First-principles data

[PET-OMat-S (machine-learned potential)] trigonal In7Mg2 (P-31m): compression modulus = 34 GPa
[PBEsol] monoclinic W5NbTaAl (Pm): compression modulus = 257 GPa
[HSE06] WZ aluminium arsenide: compression modulus = 76 GPa [measured: AlAs (zincblende, F-43m): bulk modulus 77 GPa]
[SevenNet-0 (machine-learned potential)] monoclinic CrAg2Cs2Te4 (C2/m): compression modulus = 21 GPa